Computed values

Hf5N6Nb in C2/m, #12 was studied in linear response in r2SCAN, where its electron-phonon interaction constant λ equals 1.09. TbInF4 in Cm was studied in DFT (r2SCAN), where its mean atomic volume equals 17.4 Å3/atom. CaN2Nb in R-3m, #166 was studied in linear response in PBEsol, where its electron-phonon interaction constant λ equals 1.18. CoGeNi4O8 in F-43m, #216 was studied in r2SCAN+U, where its computed E_gap equals 0.40 eV. Cu8O8Pb3Zn in P2/c, #13 was studied in r2SCAN+U, where its mean atomic volume equals 14.5 Å3/atom. Within DFT (r2SCAN), IrO12Sc6 in R-3, #148 is found to have a phonon mean-free-path at a normalised accumulated thermal conductivity of 0.5 at room temperature (Peierls–Boltzmann equation, r²SCAN) of 51.8 nm, a four-phonon (4ph) share of scattering among the phonons responsible for heat transport at room temperature from the Peierls–Boltzmann equation in r2SCAN of 15.5 % and a κ_lat/α_linear (r2SCAN, 300 K) of 0.93 MW/m. Na3O7W2 in Cmc2_1, #36 was studied in r2SCAN+rVV10, where its computed E_gap equals 0.00 eV. AuOCl in R-3 was studied in HSE06+D3, where its computed direct band gap equals 2.58 eV, its theoretical density equals 7.32 g/cm³ and its E_compound − E_competing phases equals 65 meV per atom. Experiment gives Se2W (P63/mmc) a band gap of 1.22 eV (indirect). 2H-Se2W was studied in hybrid DFT (HSE06), where its computed E_gap equals 1.61 eV. Within r2SCAN+U, SmBiV2W2O12 in P21 (remark: 4f moments left out) is found to have a maximum magnetic moment on an individual atom of 1.49 Bohr magnetons, a magnetisation μ_0M of 0.21 T and an energy of the lowest non-ferromagnetic order relative to the ferromagnetic state of 2 meV per magnetic atom. LaNiGa2 in Cmcm was studied in DFT (r2SCAN), where its mean atomic volume equals 19.8 Å3/atom. The (001) surface of K2ZnV2O7 in P-421m was studied in r2SCAN+rVV10, where its IP equals 4.55 eV. Within r2SCAN, with independent particles, GaI2Pd5 in I4/mmm, #139 is found to have an extinction coefficient κ of the film at a wavelength of 193 nm of 1.27 and a n (film, λ = 193 nm) of 1.87. Within Boltzmann transport with scattering in proportion to the density of states (r2SCAN's bands fitted to HSE06's, with spin-orbit coupling), Sb2Te3 in Pnma (temperature: 600, bands: hse06, doping: 19) is found to have an n-type Seebeck coefficient S (10¹⁹ cm⁻³, 600 K, DOS-proportional scattering) of -256 μV K⁻¹ and a Seebeck coefficient at 600 K and a hole concentration of 10¹⁹ cm⁻³ (scattering rate proportional to the DOS) of 179 μV K⁻¹. Be2NiO3 in P4_2/mmc, #131 was studied in DFT (r2SCAN), where its mean atomic volume equals 7.8 Å3/atom. Experiment gives K0.5Bi0.5TiO3 (alloy, tetragonal, P4mm) a density of 5.77 g/cm³ (ceramic, 298 K, X-ray density, powder XRD Rietveld). Within DFT (r2SCAN), BiKO6Ti2 in Pma2, #28 is found to have a theoretical density of 5.68 g/cm³, an E_compound − E_competing phases of 17 meV per atom and a cohesive energy of 5.62 eV per atom.